surface reaction Ru(CH₃C(CH₂)CC(CH₂)CH₃)_ads → Ru_ads + CH₃C(CH₂)CC(CH₂)CH₃_ads on Ru(101̄1) by r2SCAN+rVV10//rev-vdW-DF2 (remark: the same calculation in rev-vdW-DF2 missed its lab check; only an estimate, as no saddle converged) → activation barrier relative to the adsorbed reactant 0.69 eV
isolated slab with 3 metal-atom layers built from bulk ferroelectric Pca21 ZrO₂ in the (111) orientation, bulk polarization along c, pristine surfaces by r2SCAN+rVV10 (remark: not checked against measurements) → effective coordination number (ECoN) of cation layer 1 from the positive polar face 5.5, effective coordination number (ECoN) of cation layer 2 from the positive polar face 6.7, effective coordination number (ECoN) of cation layer 3 from the positive polar face 5.7
a-HfO₂ (6.7 OH/nm²), reaction [C4H9O3P]H* + Hf(OtBu)4 → [C4H9O3P]Hf(OtBu)3* + tBuOH (Hf(OtBu)4 = tetrakis(tert-butoxo)hafnium) at a full inhibitor layer of butylphosphonic acid (bound by BuPO3H2 + OH* → PC4H10O3* + H2O; 3.3 per nm²), less one molecule per cell,, 1.19 nm² supercell, gas pressure 10 Pa by transition-state theory on r2SCAN+rVV10 (remark: not checked against measurements; crowded by its periodic images; one patch of a glass that a learned potential made; other bonds change too; with estimated vibrations) → log10 of the site-normalized net reaction rate in s⁻¹ at 150 °C, with competing channels neglected -1.3, log10 of the site-normalized net reaction rate in s⁻¹ at 250 °C, with competing channels neglected -2.2, log10 of the site-normalized net reaction rate in s⁻¹ at 350 °C, with competing channels neglected -2.9
SiOCH model surface of methylated a-SiO₂ (2.8 Si-CH₃/nm², 1.4 OH/nm²), reaction O-H* + SiH(NMe2)3 → O-SiH(NMe2)2* + HNMe2 (SiH(NMe2)3 = tris(dimethylamino)silane), simulation cell cross-section 1.45 nm² by ωB97M-V//r2SCAN+rVV10 (remark: not checked against measurements; one patch of a glass that a learned potential made; the gaseous product is hardly bound there; the slab may have a lower form) → E(adsorbed products) − E(separated reactants) -0.72 eV
amorphous phase of In-Ga-Zn-O with 1:1:2 cation stoichiometry, O atom (bonded to 2 Ga and 1 Zn; 3.22 Å from the defect) at interstitial H (charge +1; as a hydroxyl; nearest metals Zn at 2.5 Å, Zn at 2.6 Å, Zn at 2.6 Å, Zn at 2.9 Å and Zn at 3.0 Å) by HSE06 on r2SCAN geometries (remark: such values missed their lab check; a learned potential made the glass; includes a lasting rearrangement of the glass) → ¹⁷O quadrupole coupling C_Q (eQV_zz/h) 6.38 MHz
reaction Ti(N(CH3)2)2Cl2* → Ti(CH3NCH2)(N(CH3)2)Cl2* + H* on N/Ti-terminated TiN(100) by harmonic transition-state theory on r2SCAN+rVV10//rev-vdW-DF2 (remark: the same calculation in rev-vdW-DF2 missed its lab check on barriers; the barrier may be too low, as DFT didn't follow the whole path) → log10(k1/s⁻¹), forward step, T = 200 °C -4.2, log10(k1/s⁻¹), forward step, T = 300 °C -1.0, log10(k1/s⁻¹), forward step, T = 400 °C 1.3, common logarithm of the rate constant of the back reaction in s⁻¹ per site, at 300 °C and unit coverages 5.0, log10 of the fraction of gas-phase collisions with the surface that lead to reaction at 300 °C 0.0
clean Mo(110) surface, reaction EtSH → C2H5S* + H* (by C-H scission; EtSH = ethanethiol), simulation cell cross-section 1.12 nm² by rev-vdW-DF2//r2SCAN+rVV10 (remark: r2SCAN+rVV10 missed its lab check on barriers) → activation energy from the adsorbed state 0.67 eV, apparent activation energy relative to the separated reactants -1.06 eV
first-order saddle point along the gas-phase abstraction path from MoO₂I₂ + SiCl₃ to MoO₂I + SiCl₃I, doublet reaction channel by ωB97X-D3(BJ) → modulus of the imaginary frequency ω‡ 149 cm^-1, overall charge on the first reactant's atoms by Hirshfeld (stockholder) partitioning 0.01 e, fragment spin population of reactant 1 0.32
the reaction HfHN* → HfN* + H* on Hf/N-terminated HfN(100) by harmonic transition-state theory on rev-vdW-DF2 (remark: this method missed its lab check on barriers; the program warned about an electronic state) → log10(k1/s⁻¹), forward step, T = 200 °C 5.1, log10(k1/s⁻¹), forward step, T = 300 °C 6.5, log10(k1/s⁻¹), forward step, T = 400 °C 7.5, common logarithm of the rate constant of the back reaction in s⁻¹ per site, at 300 °C and unit coverages 10.2
otherwise H-covered Si(110), band of the Si-Si stretch of SiH2 bonded to two Si (mixed with the Si-Si stretch of SiH3 bonded to Si; motion of the slab's own bonds; one mode per cell) at the reacting site before the step Si2H5* → SiH* + SiH4(g) (at two bonded surface atoms (Si-Si2H5 and Si-H)), 1.3 nm² cell by rev-vdW-DF2 (remark: not checked against measurements; less sure, as it couples to atoms that were held) → absolute IR intensity A per cell (E-field perpendicular to the surface) 0.0 km/mol
gas-phase dissociation Si(nBu)F2 → Si(nBu)F + F by ωB97M-V//ωB97X-D3(BJ) (remark: not checked against measurements) → dissociation energy at 0 K 5.04 eV
amorphous phase of In-Ga-Zn-O with 10:1:1 cation stoichiometry, O atom (bonded to 4 In at 2.13 to 2.44 Å), pristine, quenched model 1 by LAK on r2SCAN geometries (remark: such values missed their lab check; a learned potential made the glass) → ¹⁷O quadrupole coupling C_Q (eQV_zz/h) 1.62 MHz
gas-phase reaction Hf(CH3O)(MeCp)2(CH3) + Si(NH2)4 → Hf(NHSi(NH2)3)(CH3O)(MeCp)(CH3) + MeCpH, second reactant: a molecular model of an amino group; surface modeled: silicon nitride; MeCpH: 1-methylcyclopentadiene by ωB97X-D3(BJ) (remark: another of the model's groups binds in the highest saddle, which may lie too low) → entropy of activation at 298 K and 1 bar (singlet pathway, from separated reactants) -202.0 J/(mol K), ZPVE term in the enthalpy barrier for the singlet channel with respect to infinitely separated reactants -6.3 kJ mol⁻¹
L12 Al₃Sc in No. 221, Ge atom occupying an Al lattice site (Ge_{Al}) by r2SCAN (remark: not checked against measurements) → algebraically smallest eigenvalue of Pij, the elastic dipole tensor (positive if the crystal expands) -1.0 eV, intermediate eigenvalue of the elastic dipole tensor (positive for lattice expansion) -1.0 eV, elastic dipole tensor, max. principal value (> 0 for expansion) 0.4 eV
the gas-phase ligand exchange WF6 + AlCl3 → WClF5 + AlCl2F by CCSD(T)//ωB97X-D3(BJ) (remark: not checked against measurements; a lower saddle may exist; its basis overbinds saddles with such heavy atoms, so the barrier is probably too low) → relative enthalpy ΔH of the singlet TS in step 2 of 2 at 298 K (separated reactants as zero) 31.9 kJ mol⁻¹
gaseous 1,3-C4H6, name: 1,3-butadiene by ωB97M-V//ωB97X-D3(BJ) → C 2p character of the orbital vacated on vertical ionization 98 %, r.m.s. radius of the orbital that loses an electron on vertical ionisation 1.9 Å
atomic hydrogen occupying a subsurface interstice of aluminum/iridium-terminated IrAl(110), most favorable subsurface site in the 2.15–4.3 Å depth range for the most weakly adsorbed atom at a coverage of 9.8 H atoms per nm² (5 per supercell), the rest left on the surface by RPBE on rescaled rev-vdW-DF2 geometries (remark: the same calculation in rev-vdW-DF2 missed its lab check on pure metals) → relative energy vs. surface H 1.73 eV
two-atom system of uncharged Ti and Ag in free space, lowest-energy electronic solution found, interaction potential in units of the bare nucleus–nucleus Coulomb energy by scalar-relativistic r2SCAN (remark: not checked against measurements) → screening function χ at an internuclear separation of 0.25 Å 0.178, screening function χ at an internuclear separation of 0.3 Å 0.140, screening function χ at an internuclear separation of 0.35 Å 0.110, screening function χ at an internuclear separation of 0.4 Å 0.0877, screening function χ at an internuclear separation of 0.45 Å 0.0711, screening function χ at an internuclear separation of 0.5 Å 0.0585
amorphous In-Ga-Zn oxide (In:Ga:Zn = 4:1:1), In atom (bonded to 6 O at 2.12 to 2.32 Å), defect-free, quenched sample 4 by LAK on r2SCAN geometries (remark: such values missed their lab check, which had only other elements; a learned potential made the glass) → C_Q (e²qQ/h) of ¹¹⁵In 225 MHz
Pca2₁ ZrO₂ with 6.25% Ce on the cation sites, (111) film, in-plane biaxial strain -3%, a single quasi-random Zr₃₀Ce₂O₆₄ configuration by HSE06 on r2SCAN+rVV10 geometries (remark: not checked against measurements) → theoretical E_gap (counting any defect levels) 4.1 eV
Au on Ta's site in amorphous Ta50C25N25, mean over sites by PBEsol on r2SCAN geometries (remark: not checked against measurements; a learned potential made the glass; some hops don't start from their lowest state; some hops differ from the host atom's; only 1 site gave a value; sites were chosen for an easy hop of the host's atom) → ΔEa vs Ta self-diffusion, vacancy hop (barrier difference − binding) -1.36 eV
ZnO in the flat-layer P6_3/mmc-type hexagonal structure (planarity imposed), 4.17% of cation sites occupied by Ca, zero stress, one Zn₄₆Ca₂O₄₈ special quasirandom structure (SQS) by HSE06 on r2SCAN+rVV10 geometries (remark: not checked against measurements) → total energy relative to the wurtzite structure 124.2 meV per formula unit
*CHCHCCCH → *CHCHCCC + *H on the Ni/Si-terminated NiSi(111) facet by RPBE//rev-vdW-DF2 → activation barrier relative to the adsorbed reactant 2.01 eV
gas-phase dissociative electron attachment e⁻ + SiH2F(NsBu2) → SiHF(NsBu2)⁻ + H by PBE0-D3(BJ)//ωB97X-D3(BJ) (remark: not checked against measurements) → thermodynamic threshold energy at 0 K 2.49 eV